Calculated properties

1. monoclinic HfO2 in P21/c, pair made of Hf-site Al and Hf-site Mg (Al(Hf)–Mg(Hf)): PBE0 (remark: the host may rearrange around Al_Hf–Mg_Hf(-1)) Eb (isolated defects minus complex) for (Al(Hf)–Mg(Hf))′ from Al(Hf)′ + Mg(Hf)^{×} 1.10 eV